Relaxed structures from a DFT study of HCN adsorbed on Si-terminated Mo3Si(110) precovered with 11.8 N per nm²

They can include metastable forms and reference structures, such as a clean host or a free molecule. Learned potentials proposed many of the starting structures, and made any amorphous part.

A slab (CHMo48N17Si24), relaxed in rev-vdW-DF2 with the first 32 atoms held:
91
Lattice="11.9807 0 0 -3.9936 11.2955 0 0 0 22.5" pbc="T T F"
Si 5.99 0 6
Si 9.984 1.412 6
Si 1.997 2.824 6
Si 5.99 4.236 6
Si -1.997 5.648 6
Si 1.997 7.06 6
Si 5.99 8.472 6
Si -1.997 9.884 6
Mo 0.499 0.706 6.865
Mo 3.494 0.706 6.865
Mo -0.499 3.53 6.865
Mo 8.486 3.53 6.865
Mo 4.493 6.354 6.865
Mo 7.488 6.354 6.865
Mo 0.499 9.178 6.865
Mo 3.494 9.178 6.865
Mo 7.987 0.706 7.729
Mo 5.99 2.118 7.729
Mo 3.994 3.53 7.729
Mo 1.997 4.942 7.729
Mo 0 6.354 7.729
Mo -1.997 7.766 7.729
Mo 7.987 9.178 7.729
Mo 5.99 10.589 7.729
Mo 1.498 2.118 8.594
Mo 10.483 2.118 8.594
Mo 6.489 4.942 8.594
Mo 9.485 4.942 8.594
Mo 2.496 7.766 8.594
Mo 5.491 7.766 8.594
Mo -1.498 10.589 8.594
Mo 1.498 10.589 8.594
Si 3.998 1.444 9.422
Si 7.953 2.778 9.406
Si 8.002 7.016 9.426
Si 4.064 9.903 9.379
Si 7.98 11.259 9.397
Si -0.044 4.325 9.519
Si 3.923 5.641 9.466
Si 0.003 8.437 9.474
Mo 9.497 0.593 10.342
Mo 6.574 0.707 10.336
Mo 5.468 3.458 10.33
Mo 2.495 3.545 10.443
Mo -2.442 8.983 10.377
Mo 1.469 6.35 10.456
Mo -1.523 6.453 10.546
Mo 6.698 9.16 10.467
Mo 1.924 0.665 10.977
Mo -0.08 2.158 11.012
Mo 4.096 7.967 11.041
Mo 2.025 9.276 10.997
Mo 0.024 10.712 11.034
Mo 9.779 3.426 11.06
Mo 7.864 4.913 11.069
Mo 5.867 6.321 11.111
N 8.319 9.115 11.933
Mo 4.425 2.15 12.095
Mo 3.351 5.204 12.069
Mo 7.403 1.998 12.215
Mo 0.114 4.777 12.169
Mo 4.586 10.605 12.191
Mo 7.548 10.909 12.171
N -1.201 6.431 12.579
Mo 7.84 7.349 12.581
Mo -0.194 8.173 12.561
N 1.474 6.356 12.696
N 2.905 3.289 12.906
Si 1.605 2.173 12.977
Si 6.253 4.371 13.014
Si 2.612 7.687 12.978
Si 1.942 10.819 13.033
N 4.362 0.237 13.164
Si 10.554 1.812 13.175
N 0.033 2.838 13.212
N 5.076 5.646 13.203
N 1.577 9.065 13.178
N 1.492 0.44 13.25
N 9.192 2.811 13.292
Si 9.333 4.507 13.322
N 7.799 5.236 13.272
Si -1.149 10.693 13.261
N 4.182 8.379 13.351
N 10.317 0.147 13.521
N 7.361 0.303 13.508
N 5.924 2.779 13.486
Si 5.48 7.311 13.514
C -1.229 5.586 13.706
N -1.16 9.082 13.799
N 6.984 7.734 14.15
H -0.856 5.973 14.661

A slab (CHMo48N17Si24), relaxed in rev-vdW-DF2 with the first 32 atoms held:
91
Lattice="11.9807 0 0 -3.9936 11.2955 0 0 0 22.5" pbc="T T F"
Si 5.99 0 6
Si 9.984 1.412 6
Si 1.997 2.824 6
Si 5.99 4.236 6
Si -1.997 5.648 6
Si 1.997 7.06 6
Si 5.99 8.472 6
Si -1.997 9.884 6
Mo 0.499 0.706 6.865
Mo 3.494 0.706 6.865
Mo -0.499 3.53 6.865
Mo 8.486 3.53 6.865
Mo 4.493 6.354 6.865
Mo 7.488 6.354 6.865
Mo 0.499 9.178 6.865
Mo 3.494 9.178 6.865
Mo 7.987 0.706 7.729
Mo 5.99 2.118 7.729
Mo 3.994 3.53 7.729
Mo 1.997 4.942 7.729
Mo 0 6.354 7.729
Mo -1.997 7.766 7.729
Mo 7.987 9.178 7.729
Mo 5.99 10.589 7.729
Mo 1.498 2.118 8.594
Mo 10.483 2.118 8.594
Mo 6.489 4.942 8.594
Mo 9.485 4.942 8.594
Mo 2.496 7.766 8.594
Mo 5.491 7.766 8.594
Mo -1.498 10.589 8.594
Mo 1.498 10.589 8.594
Si 4.002 1.46 9.417
Si 7.987 2.761 9.407
Si 7.988 7.064 9.399
Si 4.048 9.876 9.383
Si 7.99 11.272 9.415
Si -0.014 4.317 9.488
Si 3.899 5.654 9.496
Si -0.022 8.45 9.49
Mo 6.567 0.715 10.309
Mo 5.504 3.466 10.33
Mo 9.519 0.575 10.364
Mo -1.534 6.451 10.397
Mo -2.521 9.089 10.414
Mo 2.572 3.559 10.45
Mo 6.641 9.176 10.496
Mo 1.411 6.291 10.583
Mo 1.944 0.746 10.99
Mo -0.07 2.228 11.023
Mo 7.96 4.874 11.021
Mo 5.979 6.252 10.987
Mo 4.051 7.876 11.042
Mo 1.976 9.228 11.019
Mo 0.009 10.754 11.048
Mo 9.794 3.414 11.134
N 8.183 9.216 11.987
Mo 4.42 10.517 12.034
Mo 4.535 2.156 12.096
Mo 7.443 1.974 12.197
Mo 3.587 5.196 12.329
Mo 7.565 11.034 12.288
N -1.66 6.63 12.447
Mo 8.333 7.282 12.403
Mo -0.293 5.153 12.468
Mo -0.571 8.335 12.497
N 2.989 3.348 12.841
N 1.677 5.803 12.795
Si 1.61 2.358 12.944
Si 2.136 7.468 12.869
Si 6.534 4.322 13.018
N 5.405 5.576 13.148
Si 5.501 7.326 13.142
Si 1.908 10.702 13.065
N 4.411 0.267 13.197
N 1.562 0.629 13.245
N 0.069 3.084 13.242
N 8.036 5.273 13.201
N 3.786 7.347 13.203
N 1.407 8.97 13.207
Si 10.679 1.949 13.302
N 9.213 2.808 13.258
Si -1.138 10.816 13.33
N 7.406 0.137 13.448
N 6.045 2.77 13.503
Si 9.544 4.506 13.622
N 10.7 0.331 13.807
N -1.273 9.235 13.931
N 6.764 7.859 14.165
C 8.01 7.854 14.391
H 8.501 8.238 15.298

A slab (Mo48N16Si24), relaxed in rev-vdW-DF2 with the first 32 atoms held:
88
Lattice="11.9807 0 0 -3.9936 11.2955 0 0 0 22.5" pbc="T T F"
Si 5.99 0 6
Si 9.984 1.412 6
Si 1.997 2.824 6
Si 5.99 4.236 6
Si -1.997 5.648 6
Si 1.997 7.06 6
Si 5.99 8.472 6
Si -1.997 9.884 6
Mo 0.499 0.706 6.865
Mo 3.494 0.706 6.865
Mo -0.499 3.53 6.865
Mo 8.486 3.53 6.865
Mo 4.493 6.354 6.865
Mo 7.488 6.354 6.865
Mo 0.499 9.178 6.865
Mo 3.494 9.178 6.865
Mo 7.987 0.706 7.729
Mo 5.99 2.118 7.729
Mo 3.994 3.53 7.729
Mo 1.997 4.942 7.729
Mo 0 6.354 7.729
Mo -1.997 7.766 7.729
Mo 7.987 9.178 7.729
Mo 5.99 10.589 7.729
Mo 1.498 2.118 8.594
Mo 10.483 2.118 8.594
Mo 6.489 4.942 8.594
Mo 9.485 4.942 8.594
Mo 2.496 7.766 8.594
Mo 5.491 7.766 8.594
Mo -1.498 10.589 8.594
Mo 1.498 10.589 8.594
Si 3.978 1.468 9.428
Si 7.94 2.797 9.411
Si 7.981 7.049 9.398
Si 0.017 8.429 9.439
Si 4.079 9.88 9.416
Si 7.983 11.268 9.385
Si -0.017 4.296 9.515
Si 3.916 5.618 9.516
Mo 9.5 0.605 10.325
Mo 6.587 0.677 10.319
Mo 5.482 3.436 10.418
Mo 1.411 6.336 10.379
Mo -1.54 6.443 10.422
Mo -2.406 8.968 10.389
Mo 6.686 9.184 10.454
Mo 2.501 3.622 10.639
Mo 1.929 0.672 10.963
Mo -0.078 2.17 11.017
Mo 9.781 3.433 11.031
Mo 7.943 4.997 11.009
Mo 2.028 9.225 11.016
Mo 0.004 10.626 11.012
Mo 5.876 6.367 11.092
Mo 4.028 7.967 11.125
N 8.319 9.193 11.89
Mo 4.299 1.947 12.015
Mo 7.453 2.05 12.1
Mo -0.01 4.809 12.248
Mo 4.558 10.638 12.187
Mo 7.519 10.958 12.168
N 1.147 6.406 12.441
Mo -0.188 8.037 12.432
Mo 2.987 5.521 12.496
Mo 7.947 7.397 12.513
N 5.826 3.073 12.842
N 2.919 3.338 12.797
Si 1.64 2.155 12.95
Si 6.332 4.684 12.99
Si 1.888 10.8 13.015
N 1.618 9.018 13.143
N 4.274 0.14 13.171
N 1.451 0.382 13.219
Si 10.528 1.849 13.164
N 0.042 2.847 13.185
N 9.199 2.907 13.16
N 7.977 5.283 13.219
Si -1.233 10.538 13.213
Si 9.598 4.638 13.328
N 5.045 5.827 13.262
N 4.385 8.671 13.259
Si 5.608 7.491 13.439
N 10.282 0.185 13.523
N 7.275 0.378 13.462
Si 2.845 7.832 13.557
N -1.195 8.901 13.713
N 7.126 7.783 14.111
